Calculated properties

ZrRhPdNi (Pmmm) | r2SCAN meta-GGA | electronic DOS in a window of about ±0.4 eV centered on the Fermi energy 0.591 states/eV per atom | spin polarisation near the Fermi level -38.04 % | largest on-site spin moment 0.413 μ_B
Hf2MoZn2 (Cmmm) | HSE06 hybrid DFT | electronic DOS in a window of about ±0.4 eV centered on the Fermi energy 0.518 states/eV per atom